Calculations on LiTiF5 [C2/c] with r²SCAN yield an average Bader volume of Li of 3.2 Å^3, an average Bader volume of Ti of 6.5 Å^3 and an average Bader volume of F of 16.2 Å^3.
Calculations on Tc2Br3F3 [No. 13] with r2SCAN+rVV10 yield an average Bader volume of Tc of 13.4 Å^3, an average Bader volume of Br of 34.2 Å^3 and an average Bader volume of F of 13.4 Å^3.
Calculations on yttrium aluminum selenide (YAlSe3) [No. 8] with r2SCAN+rVV10 yield an average Bader volume of Y of 15.5 Å^3, an average Bader volume of Al of 6.3 Å^3 and an average Bader volume of Se of 36.2 Å^3.
Calculations on potassium manganese telluride (KMnTe2) [No. 119] with r2SCAN+rVV10 yield an average Bader volume of K of 22.0 Å^3, an average Bader volume of Mn of 16.1 Å^3 and an average Bader volume of Te of 46.4 Å^3.